{"formula": "rock salt magnesium monoxide", "case": "N_O-B_Mg, charge 0, Cs symmetry, local vibrational mode: the 2nd highest of 4", "xc": "DFT-r2SCAN", "remark": "its lab check passed, but had no case like this", "harmonic wavenumber ν̃ [1/cm]": 938, "harmonic vibrational frequency with the defect's ¹⁴N replaced by ¹⁵N [1/cm]": 937, "ω_harm (defect B: ¹¹B → ¹⁰B) [1/cm]": 972}
{"formula": "halite-type ZnS with calcium replacing 33.3% of the host cations", "case": "fully relaxed, single Zn32Ca16S48 SQS", "xc": "DFT-PBEsol", "remark": "the same calculation in HSE06 missed its lab check", "computed band gap (counting any defect levels) [eV]": 1.77}
{"formula": "β-gallium sesquioxide", "sg": "C2/m", "case": "V_Ga-Be_Ga, charge -1, spin 1/2, on the Ga site with 4 O at a mean 1.84 Å and the Ga site with 6 O at a mean 2.00 Å, about C1 symmetry, nucleus: Ga with 6 O at 1.89 to 2.20 Å, 2.2 Å from the atom with the most spin", "xc": "DFT-HSE06", "remark": "this charge is never the stable one; the ground state is unsure; the isotropic part lacks core polarization", "⁶⁹Ga principal hyperfine coupling constant (smallest in magnitude) [MHz]": -15.9, "⁶⁹Ga principal hyperfine coupling constant (second largest in magnitude) [MHz]": -19.7, "principal value of A(⁶⁹Ga) with the greatest magnitude [MHz]": -19.9}
{"formula": "Ge(100)-(2×1):H (one H on each dimer atom) with 3.1 H per nm² replaced by Br", "case": "reaction H(surface) + HBr(g) → Br(surface) + H2(g), surface unit cell of 1.28 nm²", "xc": "(RPA+rSE)@PBEsol//r2SCAN+rVV10", "remark": "r2SCAN+rVV10 missed its lab check on metals", "mean reaction energy between zero coverage and this coverage [eV]": -0.93}
{"formula": "ceria (ceric oxide)", "case": "point defect Sc_Ce, overall spin moment 2 μB when the defect charge is +1, 1 μB when it is 0", "xc": "DFT-HSE06", "remark": "the same atoms are lower as another defect; such values missed their lab check", "E_rel (q = +1, from the q = 0 geometry) [eV]": 0.87, "Huang–Rhys factor in charge state +1, starting from the geometry of charge state 0": 26, "effective phonon energy ħΩ in charge state +1, along the +1/0 configuration coordinate [meV]": 30, "E_rel (q = 0, from the q = +1 geometry) [eV]": 1.37, "Huang–Rhys factor in charge state 0, starting from the geometry of charge state +1": 38, "effective phonon energy ħΩ in charge state 0, along the +1/0 configuration coordinate [meV]": 33}
{"formula": "unfunctionalized (0001) face of hexagonal La2O3", "case": "B atom (in B2H6; bonded to 3 H, and to O of the surface) of reacted B2H6 (rearranged), adsorbed at an areal density of 0.83/nm²", "xc": "r2SCAN ΔSCF on r2SCAN+rVV10 geometries", "remark": "its lab check passed, but had no case like this; other products may be lower; a little less sure, as it converged slowly", "B 1s core-level binding energy (CLBE, from the surface's pre-adsorption vacuum level, aligned to one measured peak) [eV]": 194.51}
{"formula": "hydroxylated (0001) surface of α-Al2O3 with a bridging OH density of 15.3 nm⁻²", "case": "etch step *Al + *OH + HF(g) + H2O(g) → *Al-F + H2O(g) + H2O(g) (HF turning OH into H2O, with H2O as the proton's relay), surface unit cell of 1.37 nm²", "xc": "transition-state theory on ωB97M-V//r2SCAN+rVV10", "remark": "not checked against measurements; a lower path may exist; a surface atom is also pulled from its site; the products lie above the transition state", "log10 of the rate coefficient in s⁻¹ for crossing the activation barrier from the adsorbed state, 25 °C": -14.3, "log10 of the rate coefficient in s⁻¹ for crossing the activation barrier from the adsorbed state, 250 °C": -3.0, "log10 of the rate coefficient in s⁻¹ for crossing the activation barrier from the adsorbed state, 600 °C": 3.0}
{"formula": "a-In-Zn-O (cation ratio In:Zn = 5:1)", "case": "Zn atom (neighbours O at 1.85, 1.91 and 1.94 Å; nearest metal Zn at 3.28 Å; 2.68 Å from the defect) at an O vacancy (charge +2; the missing O was bonded to 3 In and 1 Zn; nearest metals In at 2.2 Å, In at 2.3 Å, Zn at 2.7 Å, In at 2.7 Å and In at 3.4 Å)", "xc": "DFT-r2SCAN", "remark": "not checked against measurements; a learned potential made the glass; without the cell's charged background, about 0.2 eV higher per unit of positive charge; with the core hole its sign may differ", "ΔEB(Zn 1s, initial state) with respect to the pristine-film Zn average [eV]": 0.62, "initial-state chemical shift of the Zn 1s XPS binding energy from the same atom's defect-free value [eV]": 0.61}
{"formula": "α-cristobalite SiO2(101) with 4.9 single silanols per nm²", "case": "band of the O-H stretch of hydrogen-bonded OH bonded to Si (one mode per cell) at the reacting site before the step Y-O-H* + HfCl4 → Y-O-HfCl3* + HCl (earlier: YCp3 binds at O-H and loses Cp as CpH, then H2O replaces the grafted group's Cp with OH, releasing CpH (twice)), 1.6 nm² cell", "xc": "rev-vdW-DF2", "remark": "such values missed their lab check in r2SCAN+rVV10; one OH had gained or lost an atom beforehand, which the equation doesn't show", "band position (harmonic approximation) [1/cm]": 3490}
{"formula": "Os3(CO)9Se2 (solid)", "case": "molecular crystal, space group P-1, Z = 2 in the primitive cell", "xc": "rev-vdW-DF2", "remark": "this method missed its lab check on differences between like compounds; melting and decomposition are ignored; this method overstates metal-organics' vapor pressures, on average over tenfold; this functional's sublimation energies depend on the pseudopotentials", "decimal logarithm of the saturated vapour pressure in Pa at 25 °C": -1.6, "decimal logarithm of the saturated vapour pressure in Pa at 50 °C": 0.0, "decimal logarithm of the saturated vapour pressure in Pa at 100 °C": 2.4, "decimal logarithm of the saturated vapour pressure in Pa at 150 °C": 4.3, "T_sub(P_vap = 1 Torr) [K]": 366}
{"formula": "4H-carborundum", "case": "Ga_Si-B_C, 4H polytype, charge 0, on the C site with 4 Si at 1.89 Å and the Si site with 4 C at 1.89 to 1.90 Å, atom: Si with 3 C at 1.87 to 1.91 Å and 1 B at 1.92 Å, 1.9 Å from the defect", "xc": "r2SCAN ΔSCF", "remark": "such values missed their lab check; the frozen core may make Si's shifts 10 to 20% too large", "Si 2p core-level shift relative to the same site in the perfect crystal [eV]": -0.59, "Si 2p BE shift referenced to the mean over Si sites in the pristine host [eV]": -0.61, "initial-state contribution to the Si 2p core-level shift relative to the same site in the perfect crystal [eV]": -0.49, "ΔEB(Si 2p) due to final-state effects (vs. the same site in the pristine host) [eV]": -0.10}
{"formula": "reaction Ti(CH3)2Cp2* + H* → Ti(CH3)Cp2* + CH4* on Si-terminated C54-TiSi2(111) precovered with 13.2 H per nm²", "case": "1.82 nm² surface supercell", "xc": "optB88-vdW//rev-vdW-DF2", "remark": "the same calculation in rev-vdW-DF2 missed its lab check on clean surfaces' barriers; the layer has a lower arrangement that the search missed; the surface itself rearranges; the search may have missed a lower arrangement of the layer; may include a further rebuilding of the surface; only an estimate, as no saddle converged; the clean surface's cell may differ in width", "transition-state destabilisation relative to the clean surface, both energies referenced to the gas (positive = less stable) [eV]": 0.10}
{"formula": "V_O + H near the interface of a-La2O3 on a-SiO2", "case": "in the amorphous La2O3, 3.1 Å away from interface 1", "xc": "HISS", "remark": "one site in one model; a metastable level in HSE06; the passivant doesn't stay bonded at the defect; includes a wider rearrangement of the stack; its depth differs with its charge; the same calculation in HSE06 missed its lab check", "+2/+1 trap level above the valence band edge of amorphous La2O3 [eV]": 2.66}
{"formula": "interstitial Ca atom in phosphosilicate glass with P/Si ratio 1/8", "case": "EF − E_VBM = Eg/2", "xc": "r2SCAN+rVV10 on r2SCAN geometries", "remark": "not checked against measurements; the glass is a bond-switching model; no lower charge was tried", "thermodynamically stable charge state [e]": 0.00}
{"formula": "Al–N bond cleavage in Al(NH2)2(NH3)-NHAl(NH2)2(NH3) (a cluster model of AlN) by H3PO4 in aqueous solution", "case": "microsolvated by 3 extra waters, 1 mol/L etchant, metal binds the entering ligand first", "xc": "ωB97M-V/SMD//B3LYP-D4", "remark": "this method missed its lab check; the metal has fewer neighbors than in many solids, so may react far more easily than its film; the metal may hold too few waters; ωB97M-V's barriers on metals are below measured ones; forms with a further bridge, which can be much lower, were left out", "activation free energy at 25 °C (largest rise from the reactants or any earlier minimum) [kJ/mol]": 58.8, "log10 of the Eyring rate constant per bond (s⁻¹) at 25 °C and 1 M etchant": 2.5}
{"formula": "a-Ga-Zn-O (cation ratio Ga:Zn = 1:2)", "case": "Zn atom (bonded to 4 O; 3.88 Å from the defect) at an O vacancy (charge 0; the missing O was bonded to 1 Ga and 3 Zn; nearest metals Zn at 1.7 Å, Zn at 1.8 Å, Zn at 1.9 Å, Ga at 3.0 Å and Zn at 3.2 Å)", "xc": "DFT-r2SCAN", "remark": "not checked against measurements; a learned potential made the glass; includes a lasting rearrangement of the glass; with the core hole its sign may differ", "ΔEB(Zn 1s, initial state) with respect to the pristine-film Zn average [eV]": -0.20, "initial-state chemical shift of the Zn 1s XPS binding energy from the same atom's defect-free value [eV]": -0.08}
{"formula": "TiN/o-HfO2/TiN stack in short circuit ((001)-oriented Pca2_1 film, Ti-terminated (111) electrodes)", "case": "8 cation planes thick, rock-salt TiN strained to fit the film, abrupt single-domain model, polarization counted from cubic fluorite, with 1/2 O removed for each outermost cation at its top interface, polarized away from the top interface", "xc": "r2SCAN+rVV10", "remark": "not checked against measurements", "out-of-plane polarization at the film center normalized to the bulk value [%]": 99}
{"formula": "Bi monomer on Al(110)", "xc": "transition-state theory on r2SCAN+rVV10", "remark": "this method missed its lab check on barriers", "site-to-site jump frequency per path along the second-easiest direction at 25 °C [s⁻¹]": 0.87, "site-to-site jump frequency per path along the second-easiest direction at 100 °C [s⁻¹]": 220, "site-to-site jump frequency per path along the second-easiest direction at 250 °C [s⁻¹]": 120000, "site-to-site jump frequency per path along the second-easiest direction at 400 °C [s⁻¹]": 4e+06}
{"formula": "hafnium diboride", "sg": "P6/mmm", "case": "Al_i diffusion", "xc": "optB86b-vdW on r2SCAN geometries", "remark": "not checked against measurements; may not be converged with the cell's size", "dissolution energy of Al at the rate-limiting saddle point (reference: bulk aluminum) [eV]": 13.12}
{"formula": "[Sc(C4H3O6)(H2O)4] (solvent: water)", "case": "distorted capped trigonal prismatic, singlet, ligand bound by 1 alcohol O and 2 carboxyl O, protonated at alcohol O; ligand, in any protonation state: L-tartrate", "xc": "B3LYP-D4/C-PCM with no outer waters", "highest harmonic frequency [1/cm]": 3833}
{"formula": "molybdenum at a Σ3 (112)[1-10] symmetrical tilt grain boundary in face-centered cubic rhodium", "case": "on Rh sites, solute coverage 5.65 atoms/nm²", "xc": "PBEsol + Landauer transport", "remark": "the same calculation in r2SCAN missed its lab check on pure metals' clean boundaries; the solute hardly binds there; the solute's site lies off the boundary plane; may not be converged", "solute-induced increase in specific grain boundary resistance [fΩ m²]": 0.139, "RA [fΩ m²]": 0.524, "1 − T̄ (T̄ = mean electron transmission probability) [%]": 54.6, "Landauer conductance per unit cross-sectional area [×10¹⁵ S/m²]": 1.042}
{"formula": "vanadium aluminium carbide", "sg": "P63/mmc", "case": "point defect Au_Al", "xc": "optB86b-vdW on r2SCAN geometries", "remark": "not checked against measurements", "Au impurity formation energy, referenced to bulk Au and bulk Al [eV]": 0.40}
{"formula": "surface reaction SiH3N(CH3)2* → SiH2N(CH3)2* + H* over IrSi(011), Si-terminated, axes b < a < c, with a preadsorbed F density of 5.1 per nm²", "case": "1.57 nm² surface supercell", "xc": "optB88-vdW//rev-vdW-DF2", "remark": "the same calculation in rev-vdW-DF2 missed its lab check on clean surfaces' barriers; any barrier to entering the layer is left out; only an estimate, as no saddle converged", "apparent activation energy relative to the gas-phase reactant [eV]": -1.02}
{"formula": "Ni atom dissolved interstitially in amorphous Ta2O5", "case": "in the 0 charge state, mean over the most stable site of each cell", "xc": "DFT-r2SCAN", "remark": "a learned potential made the glass", "QTAIM charge of Ni [e]": 0.42, "net magnetic moment (spin) [Bohr magnetons]": 0.0}